Calculated properties

According to r2SCAN on HSE06 geometries, the Sc$_{\mathrm{Zr}}$-V$_{\mathrm{O}}$ associate in monoclinic zirconium(IV) oxide (P2$_1$/c, No. 14) (charge 0, spin 1/2, on the O site with 3 Zr at a mean 2.09 Å, about C1 symmetry, nucleus: Zr with 7 O at 2.06 to 2.27 Å, 3.4 Å from the atom with the most spin) (remark: hardly checked against measurements for such a metal; much of the isotropic part may be the PAW potential's error; the isotropic part is numerically unsure by about 3 MHz; the orbital term is left out, and may be large; the isotropic part lacks core polarization; in a test radical the isotropic part was over 25% off the all-electron value) has a ⁹¹Zr Fermi contact term A$_{iso}$ of -7.69 MHz.